Simulation summary

Crystal, Theory, Remark, "Bond dissociation enthalpy, ΔH_298 [kJ mol⁻¹]", Gibbs free energy change of the reaction at 298 K and 1 bar [kJ mol⁻¹], Gibbs free energy change of the reaction at 500 K and 1 bar [kJ mol⁻¹], Gibbs free energy change of the reaction at 700 K and 1 bar [kJ mol⁻¹]
gas-phase reaction SbMe2Ph → SbMe2 + Ph, ωB97M-V//PBE0-D3(BJ), not checked against measurements, 290.9, 238, 200, 164